monoclinic HfO2 (space group P2_1/c, no. 14), Cd_Hf, charge -1, spin 1/2, about C1 symmetry, nucleus: Cd with 7 O at 2.15 to 2.46 Å, part of the defect, 2.46 Å from the atom with the most spin
functional: DD-PBE0 on HSE06 geometries
remark: this charge is never the stable one
N↑ − N↓ in the atom's Voronoi cell: 0.022 electrons

periclase (MgO), Sc_Mg-Ti_Mg complex, charge 0, spin 3/2, about C2v symmetry, nucleus: Sc with 6 O at 2.12 to 2.22 Å, part of the defect, 2.71 Å from the atom with the most spin
functional: r²SCAN on HSE06 geometries
N↑ − N↓ in the atom's Voronoi cell: 0.491 electrons

alpha-quartz SiO2 (space group P3_221, no. 154), Hf_Si-S_O complex, charge +1, spin 1/2, about C1 symmetry, nucleus: Hf with 5 O at 1.89 to 2.54 Å and 1 S at 2.74 Å, part of the defect, 2.74 Å from the atom with the most spin
functional: HSE06
N↑ − N↓ in the atom's Voronoi cell: -0.011 electrons
d-orbital spin population in the atom's PAW sphere: -0.008 electrons

diamond cubic Si, S_Si-Sb_Si complex, charge 0, spin 1/2, about C3v symmetry, nucleus: Si with 4 Si at 2.35 to 2.37 Å, 3.75 Å from the atom with the most spin, mean of 6 alike
functional: PBEsol on HSE06 geometries
remark: the cell is far too small for this state
N↑ − N↓ in the atom's Voronoi cell: 0.012 electrons